Calculated properties

formula & symmetry & case & theory & remark & surface energy [J/m²] \\
\hline
wurtzite MgTe & - & (11-20)-oriented surface, 16.0 Å thick film & r²SCAN & doubtful: it includes the strain energy of another functional's geometry & 0.36 \\
Ti2CuAl & Pmmm & (110) surface, 4.7 Å film & EAM (force field) & - & 1.23 \\
HfTi5N6 & #12 & (100)-oriented surface, 9.0 Å thick film & GGA-PBEsol & - & 2.92 \\
TaNbAl6 & C2/m & (010) surface, 3.8 Å film & GGA-PBEsol & - & 2.20 \\